[DFT-HSE06] sapphire (alumina), (Mg_Al + Si_Al) complex, charge +1, spin 1/2, about C1 symmetry, nucleus: O with 3 Al at 1.87 to 2.05 Å and 1 Mg at 2.33 Å, with the most spin: Fermi contact hyperfine coupling a_iso of ¹⁷O = -49.8 MHz, anisotropic ¹⁷O hyperfine coupling constant b (A∥ = a + 2b) = -110 MHz, ¹⁷O CQ = -12.0 MHz, asymmetry of the EFG tensor = 0.22, net spin within the atom's Voronoi cell = 0.705 electrons, l = 0 projected spin population in the atom's PAW sphere = 0.011 electrons
[r2SCAN on HSE06 geometries] monoclinic hafnium oxide (P2_1/c, monoclinic), (Zr_Hf + O_i) complex, charge -1, spin 1/2, about C1 symmetry, nucleus: O with 2 O at 2.03 to 2.31 Å, 2 Hf at 2.10 to 2.18 Å and 1 Zr at 2.35 Å, part of the defect and with the most spin (remark: this charge is never the stable one; in a test radical the isotropic part was over 25% off the all-electron value): Fermi contact hyperfine coupling a_iso of ¹⁷O = -87.2 MHz, anisotropic ¹⁷O hyperfine coupling constant b (A∥ = a + 2b) = -93.0 MHz